1. Ag5Mg [R32]: LDA calculated band gap 0.00 eV